| formula | system | functional | remark | result |
|---|---|---|---|---|
| CH2CH* dissociation into CH2* and CH* on Ru(10-11) | - | harmonic transition-state theory on RPBE//rev-vdW-DF2 | - | log10(k_f/s⁻¹) at 200 °C 4.7; log10(k_f/s⁻¹) at 300 °C 6.2; log10(k_f/s⁻¹) at 400 °C 7.2; log10 of the reverse rate constant in s⁻¹ at 300 °C, per site at unit coverages -2.0 |
| splitting of surface-bound Ir(CH3CH(CH2)CH3)F5 into IrF5 and CH3CH(CH2)CH3 adsorbates on the aluminum/iridium-terminated (110) face of IrAl | - | harmonic transition-state theory on rev-vdW-DF2 | this method missed its lab check on barriers; a bond is so stretched that an adsorbate may be little more than its pieces; the barrier may be far too high, as the path may not begin at the reactant's lowest pose; only an estimate, as no saddle converged | log10(k_f/s⁻¹) at 200 °C 7.0; log10(k_f/s⁻¹) at 300 °C 7.9; log10(k_f/s⁻¹) at 400 °C 8.6 |
| O2* → 2 O* on Co/Si-terminated CoSi(100) | - | harmonic transition-state theory on optB88-vdW//rev-vdW-DF2 | the same calculation in rev-vdW-DF2 missed its lab check on barriers; it probably has a faster way to split | log10(k_f/s⁻¹) at 200 °C 12.4; log10(k_f/s⁻¹) at 300 °C 12.5; log10(k_f/s⁻¹) at 400 °C 12.6; log10 of the reverse rate constant in s⁻¹ at 300 °C, per site at unit coverages -17.8; reactive sticking coefficient at 300 °C (log10) 0.0 |
| Rh(CH2CHCH2)3* dissociation to Rh(CH2CHCH2)2(CH2CHCH)* + H* on H/Rh(111) with an initial coverage of 12.7 H atoms/nm² | A = 1.57 nm² | harmonic transition-state theory on rev-vdW-DF2 | this method missed its lab check on clean surfaces' barriers; may be too fast, as any rise to the separated fragments isn't counted | log10(k_f/s⁻¹) at 200 °C 8.0; log10(k_f/s⁻¹) at 300 °C 8.8; log10(k_f/s⁻¹) at 400 °C 9.4 |
| the reaction Mo((CH3)3CN)2(N(CH3)2)2* → Mo((CH3)3CN)(N(CH3)2)2* + (CH3)3CN* on Mo(110) precovered with 1.1 (CH3)3CN per nm² | 1.75 nm² cell | harmonic transition-state theory on rev-vdW-DF2 | this method missed its lab check on clean surfaces' barriers; an adsorbed state may be short-lived; only an estimate, as no saddle converged; may be too fast, as any rise to the separated fragments isn't counted | log10(k_f/s⁻¹) at 200 °C 7.4; log10(k_f/s⁻¹) at 300 °C 8.5; log10(k_f/s⁻¹) at 400 °C 9.3 |
| elementary step Al(CH3CH(CH2)CH3)Cl* → CH3CH(CH2)CH3* + AlCl* on Al3Ti(110) (Al termination) | - | harmonic transition-state theory on RPBE//rev-vdW-DF2 | - | log10(k_f/s⁻¹) at 200 °C 7.5; log10(k_f/s⁻¹) at 300 °C 8.3; log10(k_f/s⁻¹) at 400 °C 8.9; log10 of the reverse rate constant in s⁻¹ at 300 °C, per site at unit coverages 11.1 |
| decomposition of surface-bound SiO to O* and Si* on Si-terminated NbSi2 (10-12) | - | harmonic transition-state theory on RPBE//rev-vdW-DF2 | the surface itself rearranges | log10(k_f/s⁻¹) at 200 °C 8.5; log10(k_f/s⁻¹) at 300 °C 9.2; log10(k_f/s⁻¹) at 400 °C 9.8; log10 of the reverse rate constant in s⁻¹ at 300 °C, per site at unit coverages 6.3; reactive sticking coefficient at 300 °C (log10) 0.0 |
| reaction Ti(N(CH3)2)2(NH2)* + H* → Ti(N(CH3)2)(NH2)* + HN(CH3)2* on N/Ti-terminated TiN(100) | - | harmonic transition-state theory on r2SCAN+rVV10//rev-vdW-DF2 | the same calculation in rev-vdW-DF2 missed its lab check on barriers; the saddle is only one stage's, and another may be higher; DFT didn't follow the whole path | log10 k_fwd (s⁻¹ per site, unit coverages) at 200 °C -3.9; log10 k_fwd (s⁻¹ per site, unit coverages) at 300 °C -1.0; log10 k_fwd (s⁻¹ per site, unit coverages) at 400 °C 1.1; log10 of the reverse rate constant in s⁻¹ at 300 °C, per site at unit coverages 3.1 |
| the reaction SiH3Cl* → SiH3* + Cl* on Si-terminated tetragonal MoSi2(112) precovered with 16.9 Si per nm² | 1.24 nm² cell | harmonic transition-state theory on rev-vdW-DF2 | this method missed its lab check on clean surfaces' barriers; the surface itself rearranges; the layer rearranges into a lower form than its reference; the layer has a lower arrangement that the search missed; counts from the reactant's rearranged layer | log10(k_f/s⁻¹) at 200 °C 5.2; log10(k_f/s⁻¹) at 300 °C 6.3; log10(k_f/s⁻¹) at 400 °C 7.2; log10 of the reverse rate constant in s⁻¹ at 300 °C, per site at unit coverages -5.4 |
| the reaction CH3C(O)O* + O* → CH2C(O)O* + OH* on Ir(111) | - | harmonic transition-state theory on r2SCAN+rVV10//rev-vdW-DF2 | the same calculation in rev-vdW-DF2 missed its lab check on barriers | log10 k_fwd (s⁻¹ per site, unit coverages) at 200 °C -6.4; log10 k_fwd (s⁻¹ per site, unit coverages) at 300 °C -3.2; log10 k_fwd (s⁻¹ per site, unit coverages) at 400 °C -0.9; log10 of the reverse rate constant in s⁻¹ at 300 °C, per site at unit coverages 2.4 |
| BC* dissociation into B* and C* on the Si-terminated NiSi2(111) surface | - | harmonic transition-state theory on RPBE//rev-vdW-DF2 | - | log10(k_f/s⁻¹) at 200 °C -8.6; log10(k_f/s⁻¹) at 300 °C -4.8; log10(k_f/s⁻¹) at 400 °C -2.2 |
| reaction Mo((CH3)3CN)2(NH3)* → Mo((CH3)3CN)(NH3)* + (CH3)3CN* on Mo/N-terminated β-Mo2N(001) | - | harmonic transition-state theory on rev-vdW-DF2 | this method missed its lab check on barriers; the program warned about an electronic state | log10(k_f/s⁻¹) at 200 °C -2.2; log10(k_f/s⁻¹) at 300 °C 0.3; log10(k_f/s⁻¹) at 400 °C 2.1; log10 of the reverse rate constant in s⁻¹ at 300 °C, per site at unit coverages 4.6 |
| CH3CH2CH2CH2* → CH3CH2CH2CH* + H* on W(110) | - | harmonic transition-state theory on r2SCAN+rVV10//rev-vdW-DF2 | the same calculation in rev-vdW-DF2 missed its lab check on barriers | log10(k_f/s⁻¹) at 200 °C 9.6; log10(k_f/s⁻¹) at 300 °C 10.3; log10(k_f/s⁻¹) at 400 °C 10.7; log10 of the reverse rate constant in s⁻¹ at 300 °C, per site at unit coverages 3.7 |
| CH3N(CH)CH2CN(CH2)CH3* → CH3N(CH)CH2CN(CH)CH3* + H* on Co(0001) | - | harmonic transition-state theory on optB88-vdW//rev-vdW-DF2 | the same calculation in rev-vdW-DF2 missed its lab check on barriers; the program warned about an electronic state | log10(k_f/s⁻¹) at 200 °C 9.5; log10(k_f/s⁻¹) at 300 °C 10.1; log10(k_f/s⁻¹) at 400 °C 10.6; log10 of the reverse rate constant in s⁻¹ at 300 °C, per site at unit coverages 7.8 |
| CH3OH* → CH3* + OH* on Ru/Si-terminated RuSi(110) with the CsCl structure | - | harmonic transition-state theory on RPBE//rev-vdW-DF2 | - | log10(k_f/s⁻¹) at 200 °C 1.6; log10(k_f/s⁻¹) at 300 °C 3.9; log10(k_f/s⁻¹) at 400 °C 5.5; log10 of the reverse rate constant in s⁻¹ at 300 °C, per site at unit coverages -0.8; reactive sticking coefficient at 300 °C (log10) -12.5 |
| reaction SiCl3* → SiCl2* + Cl* on Si-terminated ZrSi2(021) (axes c < a < b) | - | harmonic transition-state theory on rev-vdW-DF2 | this method missed its lab check on barriers; the barrier may be too low, as DFT didn't follow the whole path | log10(k_f/s⁻¹) at 200 °C 9.2; log10(k_f/s⁻¹) at 300 °C 9.7; log10(k_f/s⁻¹) at 400 °C 10.1; log10 of the reverse rate constant in s⁻¹ at 300 °C, per site at unit coverages 3.9 |
| surface step MoO(OH)* + H* ⟶ MoO* + H2O* on Mo3Si(110) terminated by Si | - | harmonic transition-state theory on rev-vdW-DF2 | this method missed its lab check on barriers; the saddle is only one stage's, and another may be higher; DFT didn't follow the whole path | log10 k_fwd (s⁻¹ per site, unit coverages) at 200 °C 2.3; log10 k_fwd (s⁻¹ per site, unit coverages) at 300 °C 4.3; log10 k_fwd (s⁻¹ per site, unit coverages) at 400 °C 5.7; log10 of the reverse rate constant in s⁻¹ at 300 °C, per site at unit coverages 10.7 |
| reaction Ta((CH3)3CN)(N(CH3)2)3* → Ta(CH3C(CH2)(CH3)N)(N(CH3)2)3* + H* on Al-terminated Al3Ta(110) | - | harmonic transition-state theory on RPBE//rev-vdW-DF2 | the reactant is unbound in this method, so this means little | log10(k_f/s⁻¹) at 200 °C -1.3; log10(k_f/s⁻¹) at 300 °C 1.2; log10(k_f/s⁻¹) at 400 °C 2.9 |
| CH2NCH* → CH2* + HCN* on the Ni/Si-terminated NiSi(010) surface (b < a < c) | - | harmonic transition-state theory on RPBE//rev-vdW-DF2 | - | log10(k_f/s⁻¹) at 200 °C 2.0; log10(k_f/s⁻¹) at 300 °C 4.1; log10(k_f/s⁻¹) at 400 °C 5.6; log10 of the reverse rate constant in s⁻¹ at 300 °C, per site at unit coverages -0.8 |
| the reaction Ta(NH)* → Ta* + NH* on N-terminated ε-TaN(10-11) | - | harmonic transition-state theory on RPBE//rev-vdW-DF2 | the saddle has no imaginary mode on a rigid slab; the barrier may be far too high, as the path may not begin at the reactant's lowest pose | log10(k_f/s⁻¹) at 200 °C 0.4; log10(k_f/s⁻¹) at 300 °C 2.6; log10(k_f/s⁻¹) at 400 °C 4.1; log10 of the reverse rate constant in s⁻¹ at 300 °C, per site at unit coverages 7.3 |
| SiH2CH3* → SiHCH3* + H* on the Si-terminated Mo5Si3(110) surface | - | harmonic transition-state theory on rev-vdW-DF2 | this method missed its lab check on barriers; the barrier may be too low, as DFT didn't follow the whole path | log10(k_f/s⁻¹) at 200 °C 6.7; log10(k_f/s⁻¹) at 300 °C 7.8; log10(k_f/s⁻¹) at 400 °C 8.6; log10 of the reverse rate constant in s⁻¹ at 300 °C, per site at unit coverages 7.1 |
| the reaction SiH2I* → SiHI* + H* on Si-terminated C54-TiSi2(111) | - | harmonic transition-state theory on optB88-vdW//rev-vdW-DF2 | the same calculation in rev-vdW-DF2 missed its lab check on barriers | log10(k_f/s⁻¹) at 200 °C 9.4; log10(k_f/s⁻¹) at 300 °C 10.0; log10(k_f/s⁻¹) at 400 °C 10.4; log10 of the reverse rate constant in s⁻¹ at 300 °C, per site at unit coverages 9.0 |
| the reaction SiClF3* → SiF3* + Cl* on Si-terminated tetragonal WSi2(112) | - | harmonic transition-state theory on r2SCAN+rVV10//rev-vdW-DF2 | the same calculation in rev-vdW-DF2 missed its lab check on barriers | log10(k_f/s⁻¹) at 200 °C 5.8; log10(k_f/s⁻¹) at 300 °C 6.9; log10(k_f/s⁻¹) at 400 °C 7.6; log10 of the reverse rate constant in s⁻¹ at 300 °C, per site at unit coverages -4.9; reactive sticking coefficient at 300 °C (log10) -6.4 |
| reaction Al(Me-amd)(CH3)2* → Al(CH3)2* + Me-amd* on Al-terminated θ-CuAl2(001) | Me-amd: N,N'-dimethylacetamidinate | harmonic transition-state theory on rev-vdW-DF2 | this method missed its lab check on barriers | log10(k_f/s⁻¹) at 200 °C 7.8; log10(k_f/s⁻¹) at 300 °C 8.9; log10(k_f/s⁻¹) at 400 °C 9.7; log10 of the reverse rate constant in s⁻¹ at 300 °C, per site at unit coverages 10.7; reactive sticking coefficient at 300 °C (log10) 0.0 |
| Al(C2H5)3Cl* → Al(C2H5)2Cl* + C2H5* step on the Al-terminated (110) facet of γ-TiAl | - | harmonic transition-state theory on optB88-vdW//rev-vdW-DF2 | the same calculation in rev-vdW-DF2 missed its lab check on barriers; only an estimate, as no saddle converged | log10(k_f/s⁻¹) at 200 °C 8.7; log10(k_f/s⁻¹) at 300 °C 9.6; log10(k_f/s⁻¹) at 400 °C 10.1; log10 of the reverse rate constant in s⁻¹ at 300 °C, per site at unit coverages 6.9 |
| Pt(CH2)(CH3)* dissociation into Pt(CH3)* and CH2* on Pt(111) | - | harmonic transition-state theory on optB88-vdW//rev-vdW-DF2 | the same calculation in rev-vdW-DF2 missed its lab check on barriers | log10(k_f/s⁻¹) at 200 °C 4.9; log10(k_f/s⁻¹) at 300 °C 6.2; log10(k_f/s⁻¹) at 400 °C 7.2; log10 of the reverse rate constant in s⁻¹ at 300 °C, per site at unit coverages 9.6 |
| reaction dmap* → CH3N(CH3)CH2C(CH3)O* + H* on Cu(111) | dmap: 1-dimethylamino-2-propoxide | harmonic transition-state theory on rev-vdW-DF2 | this method missed its lab check on barriers | log10(k_f/s⁻¹) at 200 °C 2.8; log10(k_f/s⁻¹) at 300 °C 4.7; log10(k_f/s⁻¹) at 400 °C 6.1; log10 of the reverse rate constant in s⁻¹ at 300 °C, per site at unit coverages 8.0 |
| reaction cyclo[C(CH2CH3)CH2CH2CHCH]* → EtCpH* + H* on Co/Si-terminated CoSi2(110) | EtCpH: 1-ethylcyclopentadiene | harmonic transition-state theory on RPBE//rev-vdW-DF2 | - | log10(k_f/s⁻¹) at 200 °C 5.6; log10(k_f/s⁻¹) at 300 °C 6.8; log10(k_f/s⁻¹) at 400 °C 7.7; log10 of the reverse rate constant in s⁻¹ at 300 °C, per site at unit coverages 10.8 |